[a mean-field microkinetic model on r²SCAN+rVV10//rev-vdW-DF2 (worse than guessing on published processes)] rhodium thermal ALD on the Rh(111) surface by alternating Rh(CH₂CHCH₂)(CO)₂ and CH₃OH pulses, doses: 10 Pa for 2 s then 100 Pa for 10 s, with 5 s purges (remark: this model missed its lab check; the model has no sink for the precursor's carbon, so any that stays limits growth; the slab's lower magnetic state isn't used; unlimited, CVD-like growth from an endless supply of gas, with solid C favoured): net Rh growth per cycle at 300 °C = 6.2 atoms/nm², net Rh growth per cycle at 400 °C = 220 atoms/nm²
[a mean-field microkinetic model on r²SCAN+rVV10//rev-vdW-DF2 (worse than guessing on published processes)] thermal ALD of RhSi on Si-terminated MnP-type RhSi(011) (axes b < a < c) from RhCp(CO)2, then SiHCl3, then H2, doses: 10 Pa for 2 s then 100 Pa for 10 s then 100 Pa for 10 s, with 5 s purges (remark: this model missed its lab check; the model has no sink for the precursor's carbon, so any that stays limits growth; some by-products' volatility is assumed; no growth of RhSi; that may be false, as this functional puts deposition too far uphill): net Rh growth per cycle at 300 °C = 0.099 atoms/nm², net Si growth per cycle at 300 °C = 0.099 atoms/nm²